Calculated properties

compound  system  method  remark  electronic energy of the product complex relative to the separated reactants [kJ/mol]
the aqueous oxidation of the Ge-Si bond of Ge(SiH3)(OH)2-SiH3 (a cluster model of SiGe) by H2O2 with H3O⁺  3 further explicit waters, etchant at 1 mol/L, its parts already together, multistep oxidation  ωB97M-V/SMD//B3LYP-D4  this method missed its lab check  -512.8
the aqueous cleavage of the Si-N bond of Si(NH2)2(OH)-N(SiH3)2 (a cluster model of silicon nitride) by water (helped by H3PO4)  3 further explicit waters, etchant at 1 mol/L, associative path  ωB97M-V/SMD//B3LYP-D4  this method missed its lab check  -157.2
attack of aqueous F⁻, accompanied by NH₄⁺, on SiGe (modeled by the Si(GeH₃)(OH)₂-GeH₃ cluster) with rupture of the Si–Ge bond  3 additional explicit water molecules, 1 M preassociated etchant, associative pathway  ωB97M-V/SMD//B3LYP-D4  this method missed its lab check  -133.2
the aqueous cleavage of the Si-N bond of Si(NHSiH3)2(NH2)-NH2 (a cluster model of silicon nitride) by water (helped by H2PO4⁻)  3 further explicit waters, etchant at 1 mol/L, associative path  ωB97M-V/SMD//B3LYP-D4  this method missed its lab check  -136.9